Al$_4$NiRhRuCu [Pm], (2,2) superlattice | r2SCAN meta-GGA | mean interatomic distance between ruthenium and its 8 nearest neighbouring atoms 2.542 Å | mean interatomic distance between copper and its 8 nearest neighbouring atoms 2.575 Å